1. AlMe2(OiPr) adsorbed on bare Cu2O(111), molecular adsorption, coverage 0.81 nm⁻²: r2SCAN+rVV10 (remark: at best metastable, as a reacted form is lower in r2SCAN+rVV10) shortest bond from adsorbate O to surface Cu 1.88 Å, shortest bond from adsorbate Al to surface O 1.85 Å, largest change in Al-O bond length on adsorption 0.142 Å, largest change in C-O bond length on adsorption 0.037 Å, largest change in Al-C bond length on adsorption 0.028 Å